DFT results

- Si, Sn–Si defect pair (Sn_Si–Si_i), spin-polarized, total moment 1 μB at charge state +1 and 0 μB at charge state 0, not the lowest-energy structure but a metastable one at charge state +1: HISS (remark: one charge is never the lowest (negative U); it has rearranged away from the named sites; the pair isn't bound at some charges; one vibration describes it poorly; such values missed their lab check) S (q = +1, from the q = 0 geometry) 18, effective vibrational quantum ħΩ at charge +1 along the generalized coordinate Q between charge states +1 and 0 31 meV, S (q = 0, from the q = +1 geometry) 13, effective vibrational quantum ħΩ at charge 0 along the generalized coordinate Q between charge states +1 and 0 21 meV, FWHM at 0 K of the luminescence from hole capture by a centre of charge 0 0.09 eV
- cleavage of the Ge–H bond in the Ge(SiH3)2(OH)–H cluster model of SiGe by OH⁻ in aqueous solution, extra explicit waters: 3, etchant: 1 M, mechanism: associative: PBE0-D3(BJ)/SMD//B3LYP-D4 (remark: this method missed its lab check; the change with temperature is unreliable; rough, as its top isn't a saddle; ωB97M-V's barriers for Ge and SiGe are far above those from measured etch rates) common logarithm of the transition-state theory (TST) rate per bond per second in 1 molar etchant at 80 °C -3.7
- β-Si3N4 (0001) surface with NH2 and NH densities of 6.0 and 6.0 nm⁻², respectively, reaction N-Hf(NMe2)3* + NH3 → N-Hf(NH2)(NMe2)2* + HNMe2 (co-reactant's ligand exchange; following N-H* + Hf(NMe2)4 → N-Hf(NMe2)3* + HNMe2; the grafted Hf is bonded to one NH and one NH2 of the surface), 1.50 nm² supercell: transition-state theory on ωB97M-V//r2SCAN+rVV10 (remark: r2SCAN+rVV10 missed its lab check on barriers) log10 of the rate in s⁻¹ per unoccupied site for gas-phase reactant at 1 Torr crossing the barrier at 100 °C -2.1, log10 of the rate in s⁻¹ per unoccupied site for gas-phase reactant at 1 Torr crossing the barrier at 200 °C -1.2, log10 of the rate in s⁻¹ per unoccupied site for gas-phase reactant at 1 Torr crossing the barrier at 300 °C -0.6, log10 of the rate in s⁻¹ per unoccupied site for gas-phase reactant at 1 Torr crossing the barrier at 400 °C -0.2, log10 k_ads→TS (k in s⁻¹) at 100 °C 0.7, log10 k_ads→TS (k in s⁻¹) at 200 °C 3.3
- SiBr2I2* → SiBr2I* + I* on the Si-terminated (10-11) surface of hexagonal MoSi2: harmonic transition-state theory on RPBE//rev-vdW-DF2 (remark: the surface itself rearranges; no saddle, as the path falls straight to the products; the reactant is unbound in this method, so this means little) log10(k1/s⁻¹), forward step, T = 200 °C 8.8, log10(k1/s⁻¹), forward step, T = 300 °C 9.5, log10(k1/s⁻¹), forward step, T = 400 °C 10.0
- α-cristobalite SiO2(101) at a single-silanol coverage of 4.9 groups/nm², etch step (*O)SiF3 + H2O(g) → *OH + SiF3(OH)(g) (H2O breaking the last Si-O back bond), cell area 1.63 nm²: HSE06-D3(BJ)//r2SCAN+rVV10 with a ωB97M-V cluster correction (remark: r2SCAN+rVV10 missed its lab check on barriers) activation energy Ea with respect to the adsorbed reactant state 1.36 eV, transition-state energy relative to the separated reactants 0.81 eV, Ea,rev (from adsorbed products) 1.11 eV
- Nb in Im-3m, isolated [111] nanowire with a diameter of 1.24 nm, made, 19 atoms per period: RPBE on rescaled r2SCAN geometries (remark: this method missed its lab check on elements' work functions) WF 3.93 eV
- the gas-phase dissociative electron attachment e⁻ + GeF2(OH)2 → GeF2(OH)⁻ + OH: ωB97M-V//ωB97X-D3(BJ) (remark: not checked against measurements) minimum energy thermochemically required for the reaction at 0 K 1.00 eV
- 4H-SiC, P atom occupying a Si lattice site (P_Si), 4H polytype, charge +1, on the Si site with 4 C at 1.88 to 1.89 Å, atom: Si with 4 C at 1.87 to 1.92 Å, 3.1 Å from the defect: r2SCAN ΔSCF (remark: such values missed their lab check; the frozen core may make Si's shifts 10 to 20% too large) Si 2p BE shift referenced to the same crystallographic site in the pristine host 0.49 eV, Si 2p core-level binding energy shift relative to the average over Si sites in the perfect crystal 0.47 eV, initial-state Si 2p binding-energy shift with respect to the corresponding site in the pristine crystal 0.49 eV, final-state contribution to the Si 2p core-level shift relative to the same site in the perfect crystal 0.00 eV
- rutile TiO2 with 2 Gd for Ti and 1 O vacancy in 16 formula units, lowest arrangement found, stress-free, space group P1: DD-PBE0 on r2SCAN+rVV10 geometries (remark: not checked against measurements; the rutile cell is partly reconstructed; the rutile cell can't hold a distortion that may lower it; 4f levels left out) calculated band gap 3.57 eV
- V_O with 2 added H near the a-HfO2/a-SiO2 interface, a-HfO2 side of interface 1, d = 0.3 Å: DFT-r2SCAN (remark: one site in one model; shallow levels aren't counted; the passivant doesn't stay bonded at the defect; a nearby site is lower; a lower state of another sort isn't counted) thermodynamically stable charge state with EF at the valence band maximum of amorphous HfO2 4 e, stable charge q with the Fermi energy at the amorphous HfO2 conduction-band edge -2 e
- the gas-phase dissociation Sn(GeH3)Cl3 → SnCl3 + GeH3: B2GP-PLYP-D3(BJ)//ωB97X-D3(BJ) (remark: not checked against measurements) BDE at 0 K 2.74 eV
- gaseous PtF3: PBE0-D3(BJ) dipole moment μ 2.73 D, highest occupied molecular orbital energy -9.05 eV, calculated HOMO–LUMO energy gap 3.09 eV, zero-point energy 15.2 kJ mol⁻¹, molar entropy in the standard state at 298 K 322 J/(mol K)
- monolayer MoS2, etch step Cl2(g) → Cl (held as an anion, near the surface but with no covalent bond to it) + Cl (on 1 S) (Cl2 breaking its Cl-Cl bond), 1.40 nm² cell: r2SCAN+rVV10 Bader charge of the reacting S at the TS -0.58 e
- amorphous In-Ga-Zn oxide (In:Ga:Zn = 4:2:3), O atom (bonded to 3 In and 1 Zn at 1.98 to 2.19 Å), defect-free, quenched sample 4: LAK on r2SCAN geometries (remark: such values missed their lab check; a learned potential made the glass) ¹⁷O quadrupole coupling constant (C_Q) -2.65 MHz
- F_O substitutional defect in the TiN(001)/m-ZrO2(010)/TiN(001) heterostructure with 5.5 O/nm² in excess, site coordinated to 1 Ti and 2 Zr, 2.0 Å from the electrode's surface plane at interface 1, 9.2×10¹³ cm⁻²: DFT-HSE06 (remark: one site in one model; not checked against measurements) defect formation energy at the electrode Fermi level, referenced to F2 and O2 molecules -0.80 eV
- interstitial oxygen impurity just beneath the (111) face of copper, least strongly bound atom of the O adlayer (5.9 nm⁻², 3 per cell), lowest-energy site at a depth of 2.15 to 4.3 Å, other adatoms remaining on the surface: rev-vdW-DF2 (remark: metastable, as a structure with another adatom moved lies lower) maximal host-lattice displacement u_max produced jointly by all O atoms in the cell 0.33 Å, substrate distortion energy E_dist per cell from all oxygen atoms combined 1.03 eV
- amorphous In-Ga-Zn-O (In:Ga:Zn = 2:1:2), O vacancy (charge +1; the missing O was bonded to 1 In, 1 Ga and 1 Zn; nearest metals Ga at 1.7 Å, Zn at 2.0 Å, In at 2.1 Å, In at 3.3 Å and Zn at 3.4 Å): DFT-r2SCAN (remark: not checked against measurements; a learned potential made the glass; the structure isn't a minimum in HSE06; this form is never the stable one in HSE06) rms EPR linewidth ΔB_rms (whole pattern, In, Ga and H hyperfine structure) 48.9 mT, root-mean-square width of the entire electron spin resonance spectrum arising from indium, gallium and hydrogen hyperfine interactions (neglecting the nucleus that broadens it most) 18.6 mT, spin participation number divided by the number of atoms in the cell (N ≈ 160) 0.067
- CH3CHCH2* on Si-terminated PtSi(011) (setting with b < a < c): optB88-vdW//rev-vdW-DF2 (remark: the same calculation in rev-vdW-DF2 missed its lab check on binding energies) ΔG_ads (harmonic approximation, 200 °C, 10 Pa) -0.34 eV, ΔG_ads (harmonic approximation, 300 °C, 10 Pa) -0.07 eV, ΔG_ads (harmonic approximation, 400 °C, 10 Pa) 0.20 eV
- hcp Ru Σ7 (21-30)[0001] symmetrical tilt grain boundary with Cl impurity, areal solute density 1/0.61 nm⁻²: RPBE (remark: only its sign in r2SCAN was checked against measurements; the host has moments that may be an artifact) Rice-Wang embrittlement energy per solute atom, signed negative for embrittlers and positive for cohesion enhancers, solute not redistributed after cleavage -4.38 eV
- Ir(111), with a quarter layer of O in fcc hollows (2×2), surface Ir atom (bonded to 9 Ir, and to C and Al of the adsorbate; 1.0 Å below the adsorbate-free surface's top heavy atom) beside reacted AlEt3 (split into C4H10Al (on Ir and O) and C2H5 (on O)), coverage 0.98 per nm²: r2SCAN+rVV10 (remark: other products may be lower) minimum bond distance r_min(Ir–Ir) 2.72 Å, largest bond length d(Ir–Ir) 2.89 Å, Ir–C(ads) bond length 2.21 Å, Ir–Al(ads) bond length 2.62 Å
- InGaZnO4 in P2/m, vacancy of Zn next to a vacancy of Zn, with its cations ordered, in its lowest form at each charge: DD-r2SCAN (remark: the pair may not be bound; the supercell may bias an open shell's anisotropy; not checked against measurements) linear strain dependence of the formation energy under in-plane biaxial tension on (001), defect charge -3, Fermi level pinned at the valence band edge -210 meV/%, dE_f/dε (uniaxial stress ∥ [100], tensile ε > 0, q = -3, EF = E_VBM) -45 meV/%
- the gas-phase dissociation InMe(OMe) → InMe + OCH3: PBE0-D3(BJ)//ωB97X-D3(BJ) (remark: not checked against measurements) BDE at 0 K 1.76 eV
- In-Zn-O in the amorphous phase (In:Zn at. ratio 1:2), O atom (neighbours Zn at 1.90 Å (which has 4 O), Zn at 2.06 Å (4 O), In at 2.23 Å (6 O), Zn at 2.26 Å (4 O); H at 2.28 Å; 2.28 Å from the defect) with the most spin in its sphere at interstitial H (charge 0; as H on metal; nearest metals Zn at 1.7 Å, Zn at 1.8 Å, In at 2.8 Å, Zn at 2.9 Å and Zn at 3.3 Å): LAK on r2SCAN geometries (remark: a learned potential made the glass; the structure isn't a minimum in HSE06; this form is never the stable one in HSE06) ¹⁷O a_iso -60.0 MHz, principal value of A(¹⁷O) with the smallest magnitude -20.0 MHz, oxygen-17 principal hyperfine parameter A of intermediate magnitude -21.0 MHz, oxygen-17 principal hyperfine parameter A of largest magnitude -139 MHz
- pseudomorphic Os overlayer on Ta(100), 2 atomic layers: r2SCAN+rVV10 work function (WF) 4.90 eV, shortest interfacial bond length to substrate Ta 2.82 Å, net atomic charge from Bader analysis, per first-layer atom -0.54 e, layer-resolved Hirshfeld spin moment per atom of the top layer, absolute value 0.00 μ_B, εd − EF (top layer) -1.66 eV
- rutile TiO2 with 1 Al for Ti and 1 interstitial H in 8 formula units, lowest arrangement found, (101) film clamped to the lattice of RuO2, space group P1, the ideal rutile cell's axes: DFT (LDA) (remark: not checked against measurements; for one orientation of the dopants) cell length a 4.637 Å, b lattice parameter 4.357 Å, cell parameter along the c axis 2.921 Å, V per formula unit 29.50 Å^3, largest cell-angle deviation Δθ_max from 90° 0.6 deg
- clean TiC(100), MoCl5 adsorbed, in-plane cell area 1.21 nm², pressure of the gas 10 Pa: transition-state theory on r2SCAN+rVV10 (remark: not checked against measurements) log10 of the fractional coverage of physisorbed or chemisorbed intact molecules in equilibrium with the gas at 250 °C, not counting reactions 0.0
- amorphous Al2O3 with 7.2 OH per nm², carrying the product of Mo(cht)(CO)3 → Mo(cht)(CO)2* + CO, reaction Mo(cht)(CO)2* + H2 → Mo(cht)(CO)(H2)* + CO, surface cell area 1.11 nm²: ωB97M-V//r2SCAN+rVV10 (remark: not checked against measurements; one patch of a glass that a learned potential made; the ligand could probably leave far faster unaided; the slab has a lower form) reaction barrier from the adsorbed state 1.57 eV, transition-state energy relative to the separated reactants 1.41 eV
- Y_Hf–V_O complex at the 180° (100) domain wall in orthorhombic Pca2_1 HfO2, no sign change of the tetragonal X2⁻ mode, polar layers in register, net charge +1, defect at fractional positions (0.5, 0, 0.5) and (0.25, -0.25, 0.25) of the nonpolar parent, O site with CN = 3, wall area 51 Å² per defect, wall migration by the shift-inside path (O stays in its cation tetrahedron): r2SCAN+rVV10 (remark: not checked against measurements; depends on the cell's width) clean-wall barrier for an equal wall area 0.308 eV
- amorphous Si3N4 with one added Ga atom, q = +1, EF = Eg/2 above the VBM, average of the lowest-energy sites of all cells: PBEsol on r2SCAN geometries (remark: not checked against measurements; a learned potential made the glass; the guest binds to a flaw of the glass in some cells; the glass settled further in some cells) solution energy with bulk gallium as the reference state 0.86 eV, E_sol (ref. free Ga atom) -2.20 eV
- fluorinated monoclinic HfO2(-111) surface with 18.3 F atoms per nm², one impact of a neutral 25 eV H atom, incident along the normal, aimed at a point 0.1 Å from the highest Hf atom, on a line that passes 0.54 Å from F 1.8 Å above the top and 0.10 Å from Hf at the top, slab at 0 K, depths below the host's highest atom, negative above it: r2SCAN molecular dynamics (remark: one trajectory, not a mean) potential energy gain after 0.1 fs -0.01 eV, potential energy gain after 1 fs 0.03 eV, potential energy gain after 2 fs 0.39 eV, potential energy gain after 2.9 fs 1.41 eV, potential energy gain after 3.9 fs 7.47 eV, potential energy gain after 4.9 fs 2.52 eV
- Ti–I bond cleavage (TiI* → Ti* + I*) on Si-terminated C49-TiSi2(021) in the a < c < b axis setting: rev-vdW-DF2 (remark: this method missed its lab check; the surface itself rearranges) forward activation barrier from the adsorbed reactant 0.76 eV
- amorphous Ga-Zn oxide (Ga:Zn = 5:1), O atom (bonded to 3 Ga; 3.23 Å from the defect) at an O vacancy holding two H (charge +2; as one H on metal and a hydroxyl; the missing O was bonded to 2 Ga and 2 Zn; nearest metals Ga at 1.8 Å, Zn at 2.2 Å, Ga at 2.3 Å, Zn at 2.5 Å and Ga at 3.2 Å): DFT-r2SCAN (remark: not checked against measurements; a learned potential made the glass; without the cell's charged background, about 0.2 eV higher per unit of positive charge; with the core hole its sign may differ) initial-state O 1s binding energy relative to the average for oxygen in the defect-free film -0.18 eV, initial-state chemical shift of the O 1s XPS binding energy from the same atom's defect-free value 0.25 eV